transition-state theory on optB88-vdW//r²SCAN+rVV10 (no better than guessing on published processes) predicts that the initial uptake of tetrakis(ethylmethylamido)hafnium after the inhibitor acetylacetone (enol) (100 Pa; a layer with a one-molecule gap in each cell wherever it stays) on bare Cu(111) versus amorphous SiO2 with 4.1 OH per nm² (precursor at 10 Pa) (remark: r2SCAN+rVV10 missed its lab check on sticking probabilities; first steps on ideal surfaces, not a film's selectivity; one patch of a glass that a learned potential made; the slab has a lower form; this approach missed its lab check on selectivity; uptake on Cu(111) is rough; uptake on SiO2 may be too high) has an orders of magnitude by which uptake on Cu(111) is faster than on SiO₂ at 150 °C of 0.0, an orders of magnitude by which uptake on Cu(111) is faster than on SiO₂ at 250 °C of 0.0 and an orders of magnitude by which uptake on Cu(111) is faster than on SiO₂ at 350 °C of -0.3.